Simulation summary

Cs3MgBr5 in I4/mcm, gap: HSE06, wavelength: 589, thickness: 500 | an independent-particle absorption spectrum (r2SCAN+rVV10, shifted to HSE06's gap) | Abbe value: 38.2
CdFe2S4 in I-4 | r²SCAN | maximum local moment m_max: 3.41 μ_B | magnetization: 0.00 T | energy change from FM to the most stable non-FM ordering: -511 meV per magnetic atom
AgInF4 in I-4m2 | r2SCAN+rVV10 | mean atomic volume: 17.8 Å3/atom
Ca2Pd5Zn12 in Cm | r²SCAN | mean atomic volume: 16.0 Å3/atom